Simulation summary

Formula; Symmetry; Case; Functional; Result
MnScN2; P2_1/c; -; r2SCAN meta-GGA; ΔH_f -1.37 eV atom⁻¹
UNb3; P2_1/m; -; r2SCAN meta-GGA; volume 18.6 Å3/atom
Nb4V3Mn11; P4/mmm; -; GGA-PBEsol; "G 69 GPa; Young modulus 187 GPa"
Zr3PtB3; C2/c; no spin; r2SCAN meta-GGA; ΔH_f -0.96 eV atom⁻¹
Cd3SnP2S2; P-4; -; r²SCAN+rVV10; magnetic moment per atom 0.00 Bohr magnetons per atom
Cs9(CN)2I7; P-3; -; r2SCAN meta-GGA; ΔH_f -1.34 eV atom⁻¹
K4BN2Cl; P321; -; r2SCAN meta-GGA; theoretical E_g (direct) 1.41 eV
Cu2Sn2O5; P1; -; r²SCAN+rVV10; ΔH_f -1.42 eV atom⁻¹